gas-phase ion-pair formation e⁻ + Nb(O)Me3 → NbMe3⁺ + O⁻ + e⁻ by r²SCAN-D4//ωB97X-D3(BJ) (remark: not checked against measurements) -> thermochemical threshold at 0 K 12.95 eV
half-Heusler MgCuSb in F$\bar{4}$3m, cubic by r²SCAN + Boltzmann transport with electron-phonon scattering (remark: this method missed its lab check on Hall coefficients for a constant mean free path) -> initial slope dρ_H/dB of the ordinary Hall resistivity at 295 K (negative if electron-like) 19.1 ×10⁻¹⁰ m³/C, Hall mobility limited by electron-phonon scattering at T = 295 K 74 cm²/(V s)
normally bonded Si-Si pair near the interface between SiO$_{2}$ and the (001) face of Si$_{0.75}$Ge$_{0.25}$ constrained to the Si in-plane lattice parameter, 1.6 Å into the Si0.75Ge0.25 from interface 1, total charge 0, reaction: Si-Si + HF → Si-F + H-Si by RPBE (remark: one path at one site in one model; not checked against measurements) -> E$_{TS}$ − E$_{IS}$ 1.93 eV
monoclinic chromium diphosphide in C2/m, monoclinic, r2SCAN-relaxed structure, b < c < a by r²SCAN + Boltzmann transport with a constant mean free path (remark: this method missed its lab check; a component's sign depends on the scattering that is assumed; the bands' parts of the mean Hall coefficient nearly cancel, so unequal scattering could change even its sign; so anisotropic that a polycrystal's value can lie far from the mean) -> direction-averaged ordinary low-field Hall coefficient R$_{H}$ at 295 K (negative for electrons) -0.138 ×10⁻¹⁰ m³/C
gas-phase reaction MgCl(OEt) → MgCl + OEt by a collision-limit estimate on ωB97M(2)//PBE0-D3(BJ) (remark: not checked against measurements) -> log₁₀ of the upper-bound high-pressure-limit rate coefficient in s⁻¹ at 200 °C -23.6, log₁₀ of the upper-bound high-pressure-limit rate coefficient in s⁻¹ at 300 °C -16.3, log₁₀ of the upper-bound high-pressure-limit rate coefficient in s⁻¹ at 400 °C -11.1
decomposition of surface-bound HCO to surface-bound CH and O on Mo(110) already carrying 10.7 O adatoms per nm², surface cell area 1.12 nm² by r²SCAN+rVV10//rev-vdW-DF2 (remark: not checked against measurements; the layer has a lower arrangement that the search missed) -> energy of reaction with all species adsorbed separately -1.44 eV
elementary step NH$_{3}$* + * → NH$_{2}$* + H* on θ-CuAl$_{2}$(001) with Al termination by rev-vdW-DF2 -> N-H bond length in the transition state (breaking bond) 1.56 angstrom, magnitude of the imaginary vibrational wavenumber at the saddle point, slab kept rigid 1203 cm-1, Bader charge on the adsorbate in the transition state (net) -1.15 e, ZPE correction to E$_{a}$,fwd -0.23 eV
interstitial H in amorphous Ga-Zn-O with an Ga/Zn atomic ratio of 1/5, independent structural model 5 with 150 atoms by DFT (r2SCAN) (remark: a learned potential made the glass; not checked against measurements; the RPA puts such levels lower in energy; the trap may ionise in a larger cell) -> E$_{C}$ − ε(+1/-1) with each charge state at its lowest-energy site -0.58 eV
unsupported 4-cation-layer HfO$_{2}$ (001) slab cleaved from the monoclinic P21/c phase, bare slab, in-plane cell relaxed, areas from the unrelaxed cell by LDA on r²SCAN+rVV10 geometries (remark: not checked against measurements; the film left that phase as it relaxed, and what it became depends on the search) -> slab energy in excess of the bulk crystal divided by the total area of both surfaces 1.325 J m⁻², ΔE vs. bulk monoclinic (P21/c) 545.3 meV per cation, absolute vacuum-level difference between the two surfaces 0.00 eV
the gas-phase dissociative ionization e⁻ + LaH(NHMe)2 → La(NHMe)2⁺ (rearranged) + H + 2 e⁻ by CCSD(T)//ωB97X-D3(BJ) (remark: not checked against measurements) -> thermochemical threshold at 0 K 7.54 eV
cubic gallium monoarsenide in F$\bar{4}$3m, cubic, primary knock-on arsenic atom, 24.8 eV PKA bonded to 4 Ga, 144-atom supercell, 0 K, recoil along [-0.08 -1 -0.75], 33° from the direction to a bonded neighbor, impact parameter 0.6 Å relative to the As atom 4.0 Å ahead, single trajectory by r²SCAN molecular dynamics -> number of arsenic vacancies remaining 1, number of gallium vacancies remaining 0.00, final N$_{int}$ + N$_{off}$-site + N$_{antisite}$ 4, number of same-species replacements 0.00, final displacement of the primary knock-on atom 4.5 angstrom
the gas-phase ion-pair formation e⁻ + ZrCl2Br → ZrClBr⁺ + Cl⁻ + e⁻ by CCSD(T)//ωB97X-D3(BJ) (remark: not checked against measurements) -> thermochemical threshold at 0 K 8.96 eV
cubic zirconium(III) nitride in Fm$\bar{3}$m, cubic, Cu diffusion via vacancies, N sublattice, paired with V_N, rich limits at the elemental references or the onset of spontaneous vacancy formation, other compounds not considered by RPBE on r²SCAN geometries (remark: the same calculation in r2SCAN missed its lab check; diffusion in real samples may be far faster) -> activation energy of diffusion with equilibrium vacancies, Zr-rich 2.73 eV, activation energy of diffusion with equilibrium vacancies, N-rich 4.70 eV
dissociation of adsorbed CH$_{3}$NH$_{2}$ to adsorbed CH$_{3}$ and NH$_{2}$ on N-terminated ε-TaN(10$\bar{1}$1) by harmonic transition-state theory on r²SCAN+rVV10//rev-vdW-DF2 (remark: the same calculation in rev-vdW-DF2 missed its lab check on barriers) -> log₁₀ of the forward rate constant k$_{f}$ (s⁻¹) at 200 °C -4.3, log₁₀ of the forward rate constant k$_{f}$ (s⁻¹) at 300 °C -1.3, log₁₀ of the forward rate constant k$_{f}$ (s⁻¹) at 400 °C 0.8, log10 of the reverse rate coefficient in s⁻¹ per surface site at 300 °C, for unit coverages of the reacting species -16.4, log10 γ at 300 °C, γ = reaction probability per gas-surface collision -0.7
hydroxylated MgO(111), with 13.1 bridging OH per nm², Mg atom (in HMgO; bonded to O, and to 3 O of the surface) of the adsorbed product of the step O-Mg(C5H5)* + H2O → O-Mg(OH)* + CpH (earlier: MgCp2 binds at O-H and loses Cp as CpH), coverage 1.09 per nm² by r²SCAN+rVV10 (remark: the product may have lower forms) -> bond distance R(Mg–O) 1.84 angstrom, min. Mg-O bond length (to surface) 1.88 angstrom, max. Mg-O bond length (adsorbate-substrate) 2.06 angstrom, height z (z = 0 at the top heavy atom of the adsorbate-free surface) 1.2 angstrom
CH$_{3}$C(O)CHCCH$_{2}$ on the silicon-terminated PtSi(011) surface, Miller index referred to axes b < a < c by rev-vdW-DF2 -> ΔZPVE on adsorption 0.1 eV, sum of net atomic Bader charges over the adsorbate -1.69 e, work-function difference between the surface with and without the adsorbate, one adsorbate per 1.58 nm² -0.71 eV, highest harmonic wavenumber of the adsorbate 3079 cm-1